Calculated properties

* InAlP2, P-4m2 phase, with 1.56% of P replaced by C (3.4 × 10^20 cm^-3), ordered alloy, periodic array of neutral dopants, at the undoped r2SCAN lattice, no spin-orbit coupling: LAK on r2SCAN geometries (remark: not checked against measurements) computed E_g (undoped host) 2.325 eV
* Be-doped AlAs (F-43m, 3.4×10²⁰ cm⁻³, 1.56% of Al sites substituted), periodic array of neutral dopants, at the undoped r2SCAN lattice, no spin-orbit coupling: TASK on r2SCAN geometries (remark: not checked against measurements) computed E_g (undoped host) 2.451 eV